Simulation summary

| formula | space group | case | measured | functional | remark | result |
|---|---|---|---|---|---|---|
| nickel disilicide | Fm-3m | - | - | PBE | - | density of states within about 0.2 eV of the Fermi level 0.295 states/eV per atom; mean Fermi velocity 6.661 10⁵ m/s |
| WC-type hafnium monosulfide | - | - | - | PBEsol | doubtful | density of states within about 0.2 eV of the Fermi level 0.070 states/eV per atom |
| AuMn | Pm-3m | - | AuMn (phase not stated): ordered moment = 4.6 μB (for Mn, neutron diffraction) | MS2 | not the ground state | density of states within about 0.2 eV of the Fermi level 0.452 states/eV per atom; mean Fermi velocity 8.372 10⁵ m/s; spin polarisation near the Fermi level -33.51 %; largest spin moment on one atom 3.968 μB |
| Mn6PtAl2 | P-62m | pressurized to 10 GPa | - | SCAN | doubtful | density of states within about 0.2 eV of the Fermi level 1.008 states/eV per atom |
| alpha-scandium | - | - | - | PBE | - | density of states within about 0.2 eV of the Fermi level 2.002 states/eV per atom; mean Fermi velocity 2.321 10⁵ m/s |
| Na2Mg2GeSe | Pmm2 | - | - | r2SCAN | - | density of states within about 0.2 eV of the Fermi level 0.205 states/eV per atom |
| WC-type molybdenum monophosphide | - | biaxially strained by -0.75% in the (0001) plane | - | LDA | - | density of states within about 0.2 eV of the Fermi level 0.361 states/eV per atom; mean Fermi velocity 6.632 10⁵ m/s; energy relative to the unstrained cell 2.117 meV/atom; mean in-plane stress, positive in tension -3.110 GPa |
| CaZn5 | P6/mmm | - | - | PBE | - | density of states within about 0.2 eV of the Fermi level 0.358 states/eV per atom |
| TiPtNi2Si4 | Pm | - | - | PBEsol | - | density of states within about 0.2 eV of the Fermi level 0.478 states/eV per atom |
| ScTiGa2 | Pmm2 | - | - | PBEsol | - | density of states within about 0.2 eV of the Fermi level 1.110 states/eV per atom; mean Fermi velocity 2.369 10⁵ m/s |
| Li2MnCoAs2 | P-4m2 | ε_biax = +2.4% in the (001) plane, all other strains zero | - | PBE | doubtful | density of states within about 0.2 eV of the Fermi level 0.550 states/eV per atom; spin polarisation near the Fermi level 9.16 %; largest spin moment on one atom 2.589 μB; energy relative to the unstrained cell 7.060 meV/atom; mean in-plane stress, positive in tension 3.063 GPa |
| ZrNbZn2 | Amm2 | - | - | PBEsol | - | density of states within about 0.2 eV of the Fermi level 1.109 states/eV per atom; mean Fermi velocity 2.883 10⁵ m/s |
| MnFePBr | - | sheet | - | rSCAN | - | density of states within about 0.2 eV of the Fermi level 0.657 states/eV per atom; spin polarisation near the Fermi level 27.16 %; largest spin moment on one atom 2.782 μB |
| KScIrO4 | I4mm | - | - | PBE | - | density of states within about 0.2 eV of the Fermi level 0.645 states/eV per atom |
| Zr2VWSe8 | - | 2D form | - | PBEsol | not the ground state | density of states within about 0.2 eV of the Fermi level 0.574 states/eV per atom; spin polarisation near the Fermi level 34.48 % |
| bismuth monotelluride | Fm-3m | ε_biax = +1.5% in the (110) plane, all other strains zero | - | PW91 | - | density of states within about 0.2 eV of the Fermi level 0.862 states/eV per atom |